Simulation summary

| Formula | Space group | Case | Method | Surface energy [J/m2] |
|---|---|---|---|---|
| Li4SrN2 | I41/amd | (110) surface, 6.7 Å film | MACE-MPA-0+D3(BJ) (machine-learned potential) | 1.74 |
| cinnabar-type HgSe(10-10) | P3$_{1}$21, trigonal | 9.8 Å thick layer | GGA-PBEsol | 0.35 |